First-principles data

1. MoVS2Te2 in P3m1, No. 156, neutral vacancy on the vanadium sublattice (v_V), 24 atoms/cell: PBE+D3(BJ) density of states within about 0.4 eV of the Fermi level 0.343 states/eV per atom, spin polarisation near the Fermi level 1.55 %, net spin moment of the cell 0.437 μB, largest spin moment on one atom 0.124 μB
2. W2MoReS8 in Pm, No. 6: r²SCAN+D3(BJ) (remark: doubtful) density of states within about 0.4 eV of the Fermi level 0.324 states/eV per atom
3. NiPtAs4 in P21/c, No. 14: r2SCAN density of states within about 0.4 eV of the Fermi level 0.155 states/eV per atom
4. Ti2Ta3Nb2C7 in R3m, No. 160, B substitutional on C (BC) (site 3 of 7), x_B = 4.76%: PBEsol density of states within about 0.4 eV of the Fermi level 0.305 states/eV per atom
5. PdS2 in Pbca, neutral Pd interstitial, 24-atom cell: LDA (remark: doubtful: the average over energy may be far from the value at the Fermi level itself, and can even change the other way) density of states within about 0.4 eV of the Fermi level 0.271 states/eV per atom
6. TaWN2 in Pmm2, C substituting for N (next to 2 Ta and 4 W), 16.7% C: optB86b-vdW density of states within about 0.4 eV of the Fermi level 0.309 states/eV per atom
7. TaMoCN in P-6m2, No. 187, P substitutional on N (PN), site fraction 1/8: r2SCAN density of states within about 0.4 eV of the Fermi level 0.498 states/eV per atom
8. YAuSn in P63mc, No. 186, Cd substitutional on Au (CdAu), x_Cd = 16.7%: r2SCAN density of states within about 0.4 eV of the Fermi level 0.304 states/eV per atom